| crystal | system | method | remark | oxygen 1s ionisation energy referred to the adsorbate-free surface's vacuum level after calibration against a single measured line [eV] | oxygen 1s core-electron binding energy shift (ΔCEBE) from the same level in the substrate [eV] |
|---|---|---|---|---|---|
| (101)-oriented α-cristobalite SiO2 with a single-silanol surface concentration of 4.9 × 10¹⁴ cm⁻² | surface O atom (bonded to Si, and to Al of the adsorbate; 0.3 Å below the adsorbate-free surface's top heavy atom) beside the adsorbed product of the step O-AlEt2* + H2O → O-AlEt(OH)* + C2H6 (earlier: AlEt3 monomer binds at O-H and loses Et as C2H6), 0.61 nm⁻² coverage | HSE06 ΔSCF on r2SCAN+rVV10 geometries | its lab check passed, but had no case like this; the product may have lower forms | 536.70 | -1.25 |